Simulation summary

Crystal  Space group  Theory  Result
Rb3ScSi2O7  P63/mmc  HSE  calculated direct gap Eg^dir 5.48 eV; calculated Eg (with SOC) 5.48 eV
Cs4Pd(PO4)2  No. 2  r²SCAN  volume per atom 21.2 A^3/atom
MnInBr2Cl  No. 11  HSE  calculated band-gap energy 3.54 eV
Zr6FeAu2  No. 189  r²SCAN  DOS(EF) (with SOC) 1.04 per eV per atom
Sr2Au2Zn3  No. 12  r²SCAN  C46 2.6 GPa
CsScP2SeS6  No. 5  r²SCAN+rVV10  electron effective mass m* 0.91 m_0
Cs2YbMgBi2  No. 115  r²SCAN+rVV10  C11 39.2 GPa; C12 9.8 GPa; C13 12.1 GPa; C33 29.1 GPa; C44 5.0 GPa; C66 19.3 GPa
PaCl4  No. 88  HSE  calculated direct gap Eg^dir 2.87 eV